First-principles data

* Na3AgS2 in Ibam: r²SCAN density 2.89 g/cc, energy relative to the most stable decomposition products -6 meV atom⁻¹, cohesive energy Ec 3.03 eV atom⁻¹
* Zr3Si5-contacted silicon with 1/3 Ga occupancy of plane 1 at a doping level of 2.5×10²⁰/cm³: PBE work of separation (WoS) 2.48 J/m^2
* NiZrS2 in P3m1: r²SCAN formation energy -1.4 eV atom⁻¹
* Li2CdCl4 in Pbam: r2SCAN+rVV10 volume per atom 20 Å³ per atom
* Sr2CaTeO6 in R-3: PBEsol formation energy -2.5 eV atom⁻¹
* Na2PdCl6 in P2_1/c: HSE06+D3 net magnetic moment μ 0.0 Bohr magnetons per atom
* YAlSi2 (10-12) in P-3m1: PET-MAD H2 dissociation TS energy from a machine-learning potential on structures it optimized 0.32 eV, non-dissociative H2 adsorption energy for structures optimised and evaluated with a machine-learning interatomic potential -0.20 eV, machine-learned force field (MLFF) energy of side-by-side H2 dissociation products at MLFF-optimized geometries -1.14 eV
* Sr2Ca9O11 in C2/m: r²SCAN volume per atom 14 Å³ per atom
* DyNi2Si in Pnma, no spin: r²SCAN volume per atom 15 Å³ per atom
* SrNbB4 in P6/mmm: PET-OMat, on slabs that it relaxed and DFT didn't weighted surface energy of the Wulff shape (slabs relaxed by MLIP only) 1.00 J/m^2, percentage of total facet area on the dominant form of the equilibrium habit, from slabs relaxed by a machine-learned force field (MLFF) alone 56 %, Wulff shape flatness (slabs relaxed with an MLIP only) 2.94, Wulff shape elongation (slabs relaxed with an MLIP only) 1, Wulff shape sphericity from slabs relaxed only with a machine-learned potential 0.78
* orthorhombic LaGaO3 in Pnma: an optimally tuned hybrid (PBE-based, with a spin-orbit correction) calculated difference between the minimum direct gap and the fundamental gap with the optimally tuned hybrid functional 0.08 eV
* BaRu2Sb2 (001) in I4/mmm: r2SCAN+rVV10 surface formation energy 0.8 J/m^2
* Pt3B (001) in Cm: r²SCAN ΔE_S* (functional used in this run) -0.98 eV
* AlWN3 in Cc, H at an interstitial site (H_i): r2SCAN, against HSE06's band edges donor ionisation energy (EC − ED) 0.97 eV, distance of the deepest charge transition level from the closer band edge 0.97 eV
* HgU2O7 in C2/m: r2SCAN+rVV10 formation energy -2.7 eV atom⁻¹
* fourfold-coordinated vacancy adjacent to one Y dopant in polar HfO2 at Δμ(O) = −4.15 eV: VASP (PBEsol, Makov-Payne) (remark: Fermi level 2 eV below the conduction edge) formation energy 1.69 eV